First-principles data

Q: What does ωB97M-V/SMD//B3LYP-D4 give for the aqueous cleavage of the Al-As bond of AlCl2(H2O)-AsH2 (a cluster model of AlAs) by H3PO4 (3 further explicit waters, etchant at 1 mol/L, a path on which the metal first binds the new group) (remark: this method missed its lab check; includes the metal's uptake of water; the metal may hold too few waters)?
A: The ΔE<sub>el</sub>(separated reactants → reactant complex) is -62.5 kJ/mol, the ΔE<sub>TS1</sub> for H transfer vs. separated reactants is -46.6 kJ/mol, the electronic energy of the first intermediate relative to the separated reactants (with the bond whole and no new group other than water on the metal) is -130.9 kJ/mol, the E<sub>el</sub>(TS2, Al–O forming) − E<sub>el</sub>(separated reactants) is -90.4 kJ/mol, the second-intermediate electronic energy (bond not yet cleaved, incoming non-water group coordinated to the metal, zero at infinitely separated reactants) is -156.0 kJ/mol and the electronic energy of the third saddle point (Al-As breaking) relative to the separated-reactant limit is -148.2 kJ/mol.

Q: What does ωB97M-V/SMD//B3LYP-D4 give for the reaction of the F⁻ anion with Ge(OGeH<sub>3</sub>)<sub>2</sub>(OH)–OGeH<sub>3</sub> (model compound for GeO<sub>2</sub>) that cleaves the Ge–O linkage in water (microsolvated by 3 extra waters, 1 mol/L etchant, associative route) (remark: this method missed its lab check)?
A: The ΔE<sub>el</sub>(separated reactants → reactant complex) is -57.2 kJ/mol, the electronic energy change from the separated reactants to the first transition state (forming the Ge-F bond) is -44.4 kJ/mol, the E<sub>el</sub>(INT1, adduct) − E<sub>el</sub>(separated reactants) is -66.3 kJ/mol, the E<sub>el</sub>(TS2, 2 H transfers) − E<sub>el</sub>(separated reactants) is 6.0 kJ/mol, the E<sub>el</sub>(INT2, adduct) − E<sub>el</sub>(separated reactants) is -5.4 kJ/mol and the ΔE(IM3, adduct) relative to separated reactants is -7.1 kJ/mol.

Task: estimate the ωB97M-V/SMD//B3LYP-D4 result for the cleavage of the Si–O bond in the Hf silicate model cluster SiF<sub>3</sub>-OHf(OH)<sub>3</sub> by aqueous HF (microsolvated by 3 extra waters, 1 mol/L etchant, associative route) (remark: this method missed its lab check; includes the metal's uptake of water; the metal may hold too few waters; forms with a further bridge, which can be much lower, were left out).
Answer: ΔE<sub>el</sub>(separated reactants → reactant complex) -128.3 kJ/mol, electronic energy change from the separated reactants to the first transition state (forming the Si-F bond) -115.2 kJ/mol, E<sub>el</sub>(INT1, adduct) − E<sub>el</sub>(separated reactants) -145.3 kJ/mol, E<sub>el</sub>(TS2, 2 H transfers) − E<sub>el</sub>(separated reactants) -94.6 kJ/mol, E<sub>el</sub>(INT2, adduct) − E<sub>el</sub>(separated reactants) -125.5 kJ/mol and electronic energy at the third saddle point (forming Si···O bond) with the separated reactants taken as zero -109.4 kJ/mol

Q: What does ωB97M-V/SMD//B3LYP-D4 give for the F⁻-induced scission of the Sc–O bond of Sc(OH)<sub>2</sub>(H<sub>2</sub>O)-OSi(OH)<sub>3</sub> (a model cluster for Sc silicate) in water (3 additional explicit waters, etchant concentration 1 mol/L, via initial coordination of the entering group to the metal) (remark: this method missed its lab check; includes the metal's uptake of water; the metal may hold too few waters; forms with a further bridge, which can be much lower, were left out)?
A: The ΔE<sub>el</sub>(separated reactants → reactant complex) is -136.1 kJ/mol, the electronic energy change from the separated reactants to the first transition state (forming the Sc-F bond) is -109.2 kJ/mol, the electronic energy ΔE of intermediate 1 (bond unbroken, new ligand other than H₂O on the metal centre) with respect to the free reactants is -149.6 kJ/mol, the E<sub>el</sub>(TS2, 2 H transfers) − E<sub>el</sub>(separated reactants) is -103.4 kJ/mol, the second-intermediate electronic energy (bond not yet cleaved, incoming non-water group coordinated to the metal, zero at infinitely separated reactants) is -125.7 kJ/mol and the electronic energy of the third saddle point (Sc-O breaking) relative to the separated-reactant limit is -109.6 kJ/mol.